Calculated properties

Compound  Space group  Case  Method  Remark  Result
germanium monovacancy near the interface of HfO2 with the (001) face of germanium  -  in Ge, 7.5 Å from interface 1 (upper Ge(001) face in contact with HfO2), site coordinated by 4 Ge  hybrid DFT (HSE06)  one site in one model; this method missed its lab check  Fermi-contact term A_iso for Ge-73, atom of highest spin density, q = +1 -139.7 MHz
bulk BP (F-43m) in which Sn substitutes for 3.12% of the B (N_Sn = 1.3×10²¹ cm⁻³)  -  periodic dopants in the neutral charge state, lattice vectors of the r2SCAN-relaxed undoped host  DFT (r2SCAN)  the same calculation in HSE06 missed its lab check  relative shift in the optical (conductivity) effective mass caused by the spin–orbit interaction (undoped host, rigid-band model, matched electron concentration) 0.0 %
amorphous Ga-Zn-O with Ga:Zn = 1:2  -  O atom (bonded to 1 Ga and 3 Zn; to 4 Zn without the defect; 3.80 Å from the defect) at interstitial H (charge -1; as a hydroxyl; nearest metals Ga at 2.4 Å, Ga at 2.6 Å, Zn at 2.6 Å, Zn at 2.8 Å and Zn at 3.0 Å)  DFT (r2SCAN)  such values missed their lab check; a learned potential made the glass; metals trap two of the electrons, and in HSE06 such forms are almost never as stable as charge +1  ¹⁷O quadrupole coupling constant (C_Q) -1.73 MHz; EFG tensor asymmetry 0.43
diamond cubic Si  Fd-3m  Au on Si's site next to Se on Si's site, charge +2, spin 1/2, about Cs symmetry, nucleus: Se with 3 Si at 2.43 Å and 1 Au at 2.71 Å, part of the defect, 4.18 Å from the atom with the most spin  PBEsol on HSE06 geometries  -  local spin population from Voronoi analysis 0.010 electrons
GaN  -  Fe–Ge defect pair (Fe_Ga–Ge_Ga), charge +1, spin 5/2, about Cs symmetry, nucleus: Fe with 4 N at 1.95 to 2.01 Å, part of the defect and with the most spin  hybrid DFT (HSE06)  transition-metal guests' couplings missed their lab check; the orbital term is left out, and may be large  ⁵⁷Fe isotropic HFC constant -15.3 MHz; ⁵⁷Fe dipolar hyperfine parameter A_dip (A∥ = A_iso + 2A_dip) 0.08 MHz
gaseous In(OH)2  -  name: dihydroxoindium  G0W0@ωB97X-D3(BJ)//ωB97X-D3(BJ)  not checked against measurements  BE of occupied level 1 (levels counted from the highest, degeneracies grouped) 8.6 eV; BE of occupied level 2 (levels counted from the highest, degeneracies grouped) 11.0 eV; BE of occupied level 3 (levels counted from the highest, degeneracies grouped) 11.4 eV; BE of occupied level 4 (levels counted from the highest, degeneracies grouped) 12.1 eV; BE of occupied level 5 (levels counted from the highest, degeneracies grouped) 12.2 eV; BE of occupied level 6 (levels counted from the highest, degeneracies grouped) 13.0 eV
the aqueous cleavage of the Al-N bond of AlF2(H2O)-NHAl(OH)2(H2O) (a cluster model of AlN) by HF  -  3 further explicit waters, etchant at 1 mol/L, a path on which the metal first binds the new group  ωB97M-V/SMD//B3LYP-D4  this method missed its lab check; includes the metal's uptake of water; the metal may hold too few waters; forms with a further bridge, which can be much lower, were left out  free energy of the pre-reaction complex with respect to the isolated reactants at 25 °C -22.8 kJ mol⁻¹; Gibbs free energy of the first transition state (Al-F bond formation) relative to the separated reactants at 25 °C 0.5 kJ mol⁻¹; ΔG(separated reactants → intermediate) at 25 °C, with the bond still intact and a new ligand other than water on the metal -47.5 kJ mol⁻¹; Gibbs free energy of TS2 (Al–N bond cleavage with H transfer) relative to the separated reactants at 25 °C -0.6 kJ mol⁻¹; ΔG(separated reactants → product complex) at 25 °C -105.6 kJ mol⁻¹
the reaction Si2H6* → SiH3SiH2* + H* on Co/Si-terminated CoSi(100) precovered with 3.2 Me-amd per nm²  -  1.56 nm² cell, Me-amd: N,N'-dimethylacetamidinate  harmonic transition-state theory on optB88-vdW//rev-vdW-DF2  the same calculation in rev-vdW-DF2 missed its lab check on clean surfaces' barriers; it may split as it lands; the layer has a lower arrangement that the search missed  base-10 logarithm of the forward reaction rate constant in s⁻¹ at 200 °C 12.3; base-10 logarithm of the forward reaction rate constant in s⁻¹ at 300 °C 12.5; base-10 logarithm of the forward reaction rate constant in s⁻¹ at 400 °C 12.6
Ge-substituted GaP (F-43m, 3.12% Ge occupancy on the P site, 7.7×10²⁰ cm⁻³)  -  periodic neutral impurities, r2SCAN lattice of the undoped host, spin-orbit coupling neglected  HSE06 on r²SCAN geometries  this method missed its lab check  computed bandgap shift of the undoped host with the same number of holes and a uniform compensating background 0.001 eV; optical mass of the pristine host at the same hole density with compensating jellium 0.449 m_e; unscreened free-carrier plasma energy of the dopant-free host under p-type jellium doping to the same carrier concentration 1.54 eV
adsorbate-free Co (0001) facet  -  C atom (bonded to 3 H, and to 2 Co of the surface) of intact adsorbed AlMe2Cl, θ = 1.19 nm⁻²  r²SCAN ΔSCF on r²SCAN+rVV10 geometries  its lab check passed, but had no case like this; partly dissociated, with a bond stretched by over 18%; at best metastable, as a reacted form is lower  C 1s core-level binding energy (CLBE, Fermi-level reference, aligned to one measured peak) 283.97 eV
WCl5 adsorbed on hydroxylated wurtzite ZnO(0001) with 5.6 bridging OH per nm²  -  associative (non-dissociative) adsorption at 0.92 nm⁻²  HSE06-D3//r²SCAN+rVV10  not checked against measurements; the slab has an unscreened polarization field; at best metastable, as a reacted form is lower in r2SCAN+rVV10; a bond of the surface opens  E_slab+ads − E_slab − E_ads,free -5.07 eV
Sb substituting for Si at the coincidence interface of tetragonal MoSi2(110) with bcc Ta(110)  -  one solute atom per 1.06 nm², matched at 3:7 surface cells, rotated by 24.7°, Ta strained by 1.4% and -3.1%  RPBE  the same calculation in r2SCAN missed its lab check; an idealized interface, with no sites tried inside the Ta; the conductor would break within itself first  effect of solute on work of separation, per solute atom, Rice-Wang (positive = cohesion-enhancing, negative = embrittling), Ta-side fracture surface carrying the solute -2.50 eV
EtCpH(ads) on Ir(100)  -  EtCpH: 1-ethylcyclopentadiene  rev-vdW-DF2  this method missed its lab check on binding energies  harmonic Gibbs free energy of adsorption at 10 Pa and 200 °C -1.67 eV; harmonic Gibbs free energy of adsorption at 10 Pa and 300 °C -1.37 eV; harmonic Gibbs free energy of adsorption at 10 Pa and 400 °C -1.06 eV
AlN  -  Sc–Si defect pair (Sc_Al–Si_Al), charge 0, spin 1/2, about C1 symmetry, nucleus: Al with 4 N at 1.86 to 1.91 Å, 5.29 Å from the atom with the most spin  r²SCAN on HSE06 geometries  -  ²⁷Al quadrupolar coupling constant 2.22 MHz; local spin population from Voronoi analysis 0.012 electrons
SiH4* → SiH3* + H* on Si-terminated C54-TiSi2(111) with preadsorbed CH3 at 10.3 nm⁻²  -  A = 1.36 nm²  RPBE//rev-vdW-DF2  the surface itself rearranges; the layer has a lower arrangement that the search missed; may include a further rebuilding of the surface; the reactant is unbound in this method, so this means little  energy barrier for the surface reaction from the adsorbed initial state 1.30 eV
O vacancy with added NH near the interface of SiO2 on Si(001) (model 2)  -  depth in a-SiO2 = 0.2 Å, relative to interface 1  hybrid DFT (HSE06)  one site in one model; the passivant doesn't stay bonded at the defect  net spin moment of the cell at charge -1 1 μ_B; peak single-atom spin from Hirshfeld population analysis, on Si, in the -1 charge state 0.51 μ_B
wz-ZnO:Na,In with 8.33% Na and 8.33% In as percentages of all cation sites  -  zero stress, single Zn40Na4In4O48 SQS, lowest-energy unconstrained switching path found, 48 f.u. reversed  DFT (PBEsol)  not checked against measurements  ferroelectric switching barrier 49.7 meV per formula unit
AlN in the NaCl (B1) structure containing 8.33% beryllium and 8.33% hafnium on the metal sites  -  cell and ions relaxed to zero stress, single Al40Be4Hf4N48 SQS cell  DFT (PBEsol)  the same calculation in HSE06 missed its lab check  computed electronic band gap (counting any defect levels) 2.23 eV
Na2Si2O5 glass  -  one triplet O2 molecule, at one cell's bottleneck, in a ring of 4 Na, 2 Si and 6 O atoms, centred 1.42 Å from the nearest atom of the undisturbed glass, closest contact O to O 2.56 Å  PBE0-D3(BJ) on r²SCAN+rVV10 geometries  not checked against measurements; a learned potential made the glass; bonds of the glass change; the search can miss sites where the gas takes an electron or reacts  permeation energy barrier ΔE_perm (top of the easiest pathway through the glass, with the free gas as zero) 0.91 eV; migration energy Em (deepest site to the peak of the lowest-barrier path across the glass) 1.08 eV
F-terminated amorphous HfO2 (6.7 F nm⁻²)  -  surface Hf atom (bonded to 3 O and 3 F, and to S of the adsorbate; 2.7 Å below the adsorbate-free surface's top heavy atom) beside intact adsorbed EtSH, θ = 0.84 nm⁻²  r²SCAN ΔSCF on r²SCAN+rVV10 geometries  its lab check passed, but had no case like this; one small patch, and a learned potential made the glass; the surface is metastable, as it has a lower form; less sure for a transition metal in a compound  ΔEB(Hf 4f7/2) relative to the substrate line 0.62 eV; initial-state contribution to the Hf 4f7/2 core-level shift relative to the substrate peak 0.53 eV; ΔBE_final(Hf 4f7/2) vs. substrate peak 0.09 eV
non-crystalline In–Ga–Zn oxide with [In]:[Ga]:[Zn] = 2:1:2  -  Zn atom (bonded to 4 O; 3.10 Å from the defect) at interstitial H (charge -1; as H on metal; nearest metals Ga at 1.7 Å, In at 1.8 Å, Zn at 3.0 Å, In at 3.0 Å and Zn at 3.1 Å)  HSE06 on r²SCAN geometries  such values missed their lab check; a learned potential made the glass; usually not the lowest form at this charge; includes a lasting rearrangement of the glass  C_Q(⁶⁷Zn) 21.4 MHz
anatase TiO2  I41/amd  N on O's site next to N on O's site, charge +2, Ci but nearly C2h symmetry  DFT (r2SCAN)  -  d(N–N) at the defect 1.229 Å; net integrated spin magnetization 0 μ_B
interstitial H near the interface of Al2O3 on In0.5Ga0.5As(110)  -  8.0 Å into the In0.5Ga0.5As from interface 2, the lower (110) face of In0.5Ga0.5As against Al2O3, bonded to 1 As at charge +1, bonded to 1 Ga at charge -1  TASK  one site in one model; shallow levels aren't counted  lowest-energy charge state with the Fermi level at the In0.5Ga0.5As valence band edge 1 e; q(EF = E_CBM), In0.5Ga0.5As -1 e
BCl3 on 1 ML H-capped 4H-SiC(000-1) (one H atop each top C)  -  associative (non-dissociative) adsorption at 1.02 nm⁻²  r²SCAN+rVV10  -  shortest nonbonded Cl···H distance between adsorbate Cl and surface H 3.05 Å; largest Δd(B-Cl) on adsorption 0.001 Å